First-principles data

1. freestanding 1T-SnS2 monolayer with one Co adatom: r2SCAN+rVV10 (remark: the adatom has sunk in, nearly as a split interstitial; not checked against measurements) binding energy of the free neutral atom to the sheet (positive if bound) 4.00 eV
2. Si, Fe_{i}–B_{Si} center, net spin 4 μB at charge +1 and 3 μB at charge 0: DD-r2SCAN configuration coordinate displacement ΔQ for the +1/0 transition 1.20 amu^½ Å, largest atomic displacement between the +1 and 0 charge states 0.10 Å